Calculated properties

Formula & Symmetry & Case & Theory & Calculated energy gap [eV] & lab value \\
\hline
Sc3In2GaN6 & P3m1 & - & LDA & 1.27 & - \\
AsOSc$_{2}$ & R$\bar{3}$m & - & LDA & 0.00 & - \\
3R-tungsten disulphide & - & - & HSEsol & 1.64 & optical gap = 2.07 eV (3R) \\
CoCu$_{5}$ & Cmmm & in the PdCu$_{5}$ lattice & HSE06 & 0.00 & - \\
AuSn2Sb & R-3m & +2% biaxial strain in the (0001) plane & LAK & 0.00 & - \\
ordered In$_{0.125}$Ga$_{0.875}$Se$_{0.75}$S$_{0.25}$ & P3m1 & pressurized to 0.5 GPa & r2SCAN+D3(BJ) & 1.37 & - \\
AgCu$_{3}$Rh$_{2}$ & P4/mmm & - & AM05 & 0.00 & - \\
ordered CaHg$_{0.5}$Zn$_{0.5}$Se$_{2}$ & R3m & - & DD-r2SCANH & 1.88 & - \\
Al$_{2}$AsInP$_{2}$ & I$\bar{4}$m2 & - & B1WC & 2.25 & - \\
Al$_{4}$CdP$_{4}$Se & R3m & - & HSE12 & 2.54 & - \\
CuGaI$_{4}$ & I$\bar{4}$ & pressurized to 1 GPa & r2SCAN+SOC & 1.71 & - \\
SrCu2Ge2 & I4/mmm & - & r2SCAN+SOC & 0.00 & - \\